Simulation summary

formula & space group & functional & atomic volume [A^3/atom] \\
\hline
SrIrP & P2$_{1}$3, no. 198 & DFT (r2SCAN) & 21 \\
Mg7Hg8RhO16 & C2/m & r2SCANh & 13 \\